{"formula": "PtZnF6", "sg": "R-3", "case": "fixed NiPtF6 cell", "xc": "PBE", "bulk elastic modulus [GPa]": 42}